Crystal & Space group & Case & Theory & Remark & Result \\
\hline
blue gold (AuIn2) & - & - & LAK & not checked against measurements & product ρλ of resistivity and mean free path (constant mean free path) 11.4 ×10⁻¹⁶ Ω m² \\
orthorhombic CaPdIn4 & Cmcm & DFT-r2SCAN optimised structure, a0 < c0 < b0 & LAK & - & product ρλ of resistivity and mean free path (constant mean free path, along a) 12.8 ×10⁻¹⁶ Ω m²; product ρλ of resistivity and mean free path (constant mean free path, along b) 21.4 ×10⁻¹⁶ Ω m²; product ρλ of resistivity and mean free path (constant mean free path, along c) 16.9 ×10⁻¹⁶ Ω m²; product ρλ of resistivity and mean free path (constant mean free path, from the conductivity's mean over directions) 16.3 ×10⁻¹⁶ Ω m² \\